crystal, space group, case, method, remark, result
Pt1 Si2 Ti2 (100) surface, P4/mbm, film thickness 12.4 Å, MGGAC, -, work function φ 4.05 eV
Au6 Cu1 In4 Pd5, Fmmm, -, r²SCAN, -, mass per unit volume 13.69 g cm⁻³; average nearest-neighbor distance 2.803 Å; cell parameter a 8.224 Å; cell parameter along the b axis 8.290 Å; unit-cell edge length c 15.92 Å; mean separation ⟨d⟩ between palladium and its 12 closest neighbors 2.882 Å
Mg1 S2 (11-20) surface, R-3m, film thickness 3.9 Å, HSE06@PBE, -, theoretical electronic band gap 2.78 eV
Ta4 W3, Fmmm, -, PET-MAD-S 1.6 (machine-learned potential), -, average volume per atom 17.1 Å3/atom
Mo3 S6 Se2 V1, Cm, "neutral vanadium on the Mo site (next to 6 S), pure-element reservoirs, 24-atom supercell", MACE-MPA-0 (machine-learned potential), doubtful: it includes the strain energy of another functional's geometry, energy of formation -0.09 eV
Cd3 Hg2 Se2 Te3, Cm, -, PET-MAD-S 1.6 (machine-learned potential), -, "VRH shear modulus G 12.04 GPa; polycrystalline Young's modulus (Hill) 32.91 GPa; VRH Poisson's ratio 0.366; longitudinal acoustic velocity (polycrystalline average) 2.970 km/s; speed of sound (shear waves, polycrystal) 1.365 km/s; elastic Debye temperature θD 142.9 K"
ilmenite-type NaMnCl3 (0001) surface, -, film thickness 12.3 Å, DFT-LDA, -, electron affinity χ 4.67 eV
Ge1 Si2 Ti2 V1, Cmmm, "neutral vanadium on the Ge site, pure-element reservoirs, 36-atom supercell", r²SCAN, -, energy of formation 0.52 eV
ordered Sc3Ga0.5Al0.5, Amm2, -, GGA-PBEsol, -, theoretical electronic band gap 0.00 eV
KBiTe2, R-3m, "(11-20) surface, 9.0 Å film", r²SCAN+D4, -, surface energy per unit area 0.34 J/m2
Al2 Au4 Mg1 Sc1, R-3m, "neutral Au on the Al site, pure-element reservoirs, 32-atom supercell", HSE, doubtful: it includes the strain energy of another functional's geometry, energy of formation 0.20 eV
Hg1 S4 Sn1 Zn2, P-42m, -, r²SCAN+SOC, -, average volume per atom 24.1 Å3/atom
Hg2Zn5S6Te, R3m, -, HISS, -, theoretical width of the largest electronic gap close to EF 0.585 eV; theoretical occupied-unoccupied gap 0.585 eV
Ga4 Ir2 Sr3, C2/m, -, PET-OMat-S (machine-learned potential), -, "VRH shear modulus G 21.86 GPa; polycrystalline Young's modulus (Hill) 56.82 GPa; VRH Poisson's ratio 0.300; longitudinal acoustic velocity (polycrystalline average) 3.287 km/s; speed of sound (shear waves, polycrystal) 1.758 km/s; elastic Debye temperature θD 202.2 K"
Al2 C2 N1 Ti5, R-3m, "Nb on the Ti site (next to 3 C), 1-in-20 replacement", r²SCAN, -, cell parameter a 3.046 Å; unit-cell edge length c 48.14 Å; mean distance between the dopant and its 3 nearest neighbours 2.109 Å; relative variation of the volume per atom 0.270 %
Co1 Fe3 Mn1 (110) surface, Imm2, film thickness 7.9 Å, r²SCAN, -, theoretical electronic band gap 0.00 eV